| Compound | Symmetry | Method | Remark | Result |
|---|---|---|---|---|
| V5Si3 on Si(110) | - | DFT-r2SCAN | - | areal energy density of the interface 1.62 J m⁻² |
| tetragonal barium trisulfide (100)/monoclinic vanadium pentoxide (001) | - | r²SCAN+rVV10 | - | work of interfacial separation 0.703 J m⁻²; shortest film–substrate distance 2.62 angstrom; dipole-induced potential shift at the interface -2.20 eV |
| Pnma Mg2SiO4(100) on P42/mnm SnO2(101) | - | r²SCAN+rVV10 with HSE06 band edges | - | VBO (film relative to the substrate) -0.422 eV; CBO (film relative to the substrate) 3.51 eV |
| hexagonal boron nitride (0001)/rhombohedral KErTe2 (0001) interface, lattice match 2 | - | r²SCAN+rVV10 with HSE06 band edges | 4f levels left out | VBO (film relative to the substrate) -5.11 eV; CBO (film relative to the substrate) -1.24 eV |
| MgZn3Te4 | I-42m | DFT-r2SCAN | - | atomic volume 30 A^3/atom |
| P6/mmm ScB2(11-20) on Pnma MoO3(100) | - | r²SCAN+rVV10 with HSE06 band edges | this method failed a lab check: a barrier's change between two metals on one substrate | Ec − EF at the interface 0.205 eV; EF − Ev at the interface 3.00 eV |
| monoclinic gadolinium tantalate (001)/cubic sodium chloride (110) | - | r²SCAN+rVV10 | - | work of interfacial separation 0.754 J m⁻²; shortest film–substrate distance 2.22 angstrom; dipole-induced potential shift at the interface 0.981 eV |
| hexagonal zinc oxide (10-10)/silica (110) (I-42d) interface | - | r²SCAN+rVV10 with HSE06 band edges | - | VBO (film relative to the substrate) 2.57 eV; CBO (film relative to the substrate) -2.73 eV |
| Mo(110) on TiO2(001) (anatase structure) | - | r²SCAN+rVV10 | this method failed a lab check: a work of adhesion's change between two substrates | work of separation (WoS) 2.18 J m⁻²; interfacial work of adhesion (bounded above by 2γ of the metal) 2.18 J m⁻²; angle of contact 111 deg |
| cubic gold (110)/orthorhombic Cu2MgSiS4 (010) | - | r²SCAN+rVV10 | - | shortest film–substrate distance 2.48 angstrom; dipole-induced potential shift at the interface 0.292 eV |
| cubic yttrium sesquicarbide (100)/cubic zinc gallate (100) interface | - | r²SCAN+rVV10 with HSE06 band edges | this method failed a lab check: a barrier's change between two metals on one substrate | Ec − EF at the interface 0.0358 eV; EF − Ev at the interface 4.38 eV |
| β-In0.25Ga1.75O3/β-Al0.75In0.25GaO3 on β-Ga2O3(−201) | - | a dielectric-dependent hybrid + spin-orbit coupling | - | CBO (second layer relative to the first layer) 0.560 eV; computed band gap Eg of the first layer 4.87 eV; computed band gap Eg of the second layer 5.53 eV |
| cubic yttrium monoselenide (100)/cubic hafnium nitride (100) | - | r²SCAN+rVV10 | - | work of interfacial separation 0.948 J m⁻²; shortest film–substrate distance 2.63 angstrom; contact potential 0.581 eV |
| monoclinic bismuth vanadate (110)/tetragonal manganese(II) fluoride (100) interface | - | r²SCAN+rVV10 with HSE06 band edges | - | VBO (film relative to the substrate) -0.0128 eV; CBO (film relative to the substrate) -1.69 eV |
| rhombohedral Ag3AsSe3 (11-20)/tetragonal copper indium diselenide (101) interface | - | r²SCAN+rVV10 with HSE06 band edges | - | VBO (film relative to the substrate) 0.416 eV; CBO (film relative to the substrate) 1.02 eV |
| tetragonal Hf3Te2 (001)/cubic iron disulfide (100) | - | r²SCAN+rVV10 | this method failed a lab check: work of separation | work of interfacial separation 0.884 J m⁻² |